Computed values

Crystal & Symmetry & Functional & Remark & Static dielectric constant (at 0 K) \\
\hline
Sr5Hf4O13 & Cmc21 & PBEsol & not checked against measurements & 26 \\